Computed values

Compound & Space group & Theory & Density of states within about 0.2 eV of the Fermi level [states/eV per atom] \\
\hline
SrCoRuGe2 & I-4m2 & DFT-r2SCAN & 0.498 \\